First-principles data

compound, space group, system, theory, result
MgTiIrAl, F-43m, -, PBEsol+DMFT, calculated bandgap energy 0.9 eV
Al3Ga3P5Sb, Cm, "Al_i^0 defect, 36-atom cell, chemical potentials of the pure elements", GGA-PBEsol, E_form 2.9 eV
Mg2AgAlSe4, I-42m, "(100) surface, 5.9 Å film", HSE, specific surface energy 0.7 J m-2
AlInSe2, C2/c, "(010) facet, 12.1-Å-thick slab", HISS, "calculated direct gap Eg,dir 1.179 eV"